Relaxed structures from a DFT study of a free-standing (101) film of 4 cation layers cut from anatase (I41/amd) TiO2; 2×1 cell, with 4 H2O taken up on each face per 39 Å² cell

They can include metastable forms, forms that only their symmetry keeps from distorting, and reference structures, such as a clean host or a free molecule. Many lattices were held, and may come from another functional. Learned potentials proposed many of the starting structures, and made any amorphous part.

A film (16 H, 40 O and 16 Ti atoms), relaxed in r2SCAN+rVV10:
72
Lattice="7.5494 0 0 1.8873 5.1251 0 0 0 32.6" pbc="T T F"
H 6.306 3.192 7.002
O 5.693 3.003 7.72
O 1.858 2.525 7.926
H 4.395 4.553 8.008
H 1.943 0.957 8.147
H 6.683 0.086 8.18
H 5.613 1.209 8.223
H 2.661 2.779 8.428
O 3.738 5.122 8.45
O 5.774 0.268 8.46
H 6.247 3.126 8.526
H 1.142 2.705 8.577
O 3.792 2.936 9.818
O 7.49 2.98 9.787
O 5.661 5.122 10.541
Ti 3.761 4.642 10.553
Ti 7.526 4.67 10.602
O 9.431 5.112 10.559
O 1.873 1.469 11.178
O 5.66 1.451 11.256
Ti 3.764 1.845 11.306
Ti 7.544 1.837 11.313
O 3.773 3.705 12.146
O 7.552 3.698 12.145
O 3.745 1.494 13.28
O 7.565 1.499 13.272
Ti 3.774 3.291 14.067
Ti 7.544 3.294 14.077
O 1.885 3.683 14.18
O 5.659 3.679 14.174
O 5.658 0.045 14.721
O 1.885 0.033 14.759
Ti 3.769 0.423 14.848
Ti 7.548 0.412 14.845
O 3.781 2.23 15.638
O 7.54 2.238 15.638
O 3.796 0.05 16.787
O 7.521 0.05 16.771
Ti 3.777 1.862 17.575
Ti 7.541 1.871 17.564
O 1.883 2.246 17.66
O 5.661 2.243 17.696
O 3.774 3.736 18.201
O 7.545 3.72 18.279
Ti 1.889 4.106 18.332
Ti 5.654 4.126 18.358
O 7.569 0.779 19.123
O 3.748 0.796 19.155
O 1.963 3.708 20.263
O 5.584 3.723 20.284
Ti 3.772 0.43 21.142
Ti 7.557 0.461 21.064
O 5.646 0.829 21.146
O 1.894 0.817 21.253
O 7.55 2.328 21.694
Ti 5.668 2.744 21.839
Ti 1.889 2.784 21.847
O 3.766 2.278 21.982
O 5.714 4.412 22.649
O 1.814 4.489 22.603
H 6.105 0.842 23.671
O 5.994 1.795 23.818
H 3.004 4.554 23.831
H 4.551 4.633 23.797
O 1.539 2.188 23.945
H 8.14 2.335 24.101
H 1.68 1.217 24.157
O 3.779 4.769 24.409
H 5.273 1.917 24.516
H 3.946 3.237 25.323
H 3.363 1.833 25.536
O 4.187 2.326 25.598
